Simulation summary

PBE predicts that zinc-blende GaAs (F-43m, cubic) has a shear modulus (Hill average) of 39.58 GPa, a Young's modulus (Hill average) of 97.91 GPa, an elastic constant C11 of 99.33 GPa, an elastic constant C12 of 43.35 GPa, an elastic constant C44 of 49.93 GPa and a Poisson's ratio (Hill average) of 0.237. Experimentally, it has a shear modulus of 46.6 GPa, a Young's modulus of 119 GPa (single crystal), a C11 of 118.77 GPa (zincblende, single crystal, 298 K, adiabatic), a C12 of 53.5 GPa (zincblende), a C44 of 59.4 GPa (zinc blende) and a Poisson's ratio of 0.24.
rigid-ion Morse (force field) predicts that tetragonal BaCaSn2O6 (P4/mmm, tetragonal) has a shear modulus (Hill average) of 89.58 GPa, a Young's modulus (Hill average) of 225.5 GPa, an elastic constant C11 of 283.0 GPa, an elastic constant C12 of 96.57 GPa, an elastic constant C13 of 89.28 GPa and an elastic constant C33 of 286.3 GPa.
PBE+D3(BJ) gives CsCl-type CsBr (Pm-3m, cubic) a shear modulus (Hill average) of 8.78 GPa, a Young's modulus (Hill average) of 21.97 GPa, an elastic constant C11 of 29.59 GPa, an elastic constant C12 of 7.23 GPa and an elastic constant C44 of 7.47 GPa. Measurements on CsBr (Pm-3m) find a shear modulus of 8.8 GPa (cubic, 293 K, polycrystal average from single-crystal data), a Young's modulus of 23 GPa (cubic, polycrystal, 293 K), a C11 of 30 GPa (single crystal, 298 K, adiabatic), a C12 of 8.07 GPa (CsCl type, single crystal, 298 K, adiabatic) and a C44 of 7.6 GPa (single crystal, 298 K, adiabatic).
MACE-MPA-0 (machine-learned potential) gives TaP (Fm-3m) a shear modulus (Hill average) of 93.41 GPa, a Young's modulus (Hill average) of 243.8 GPa, an elastic constant C11 of 538.4 GPa, an elastic constant C12 of 43.29 GPa, an elastic constant C44 of 41.84 GPa and a Poisson's ratio (Hill average) of 0.305.